Within DFT-LDA, a (0001)-oriented film of lithium (about 10 Å thick, with Sc for the outermost Li) is found to have a WF of 3.86 eV.